DFT results

* TaVO5 in Cmcm: r²SCAN K0 100 GPa
* Y₂PdAu intermetallic in Fm3̄m: r²SCAN K0 96 GPa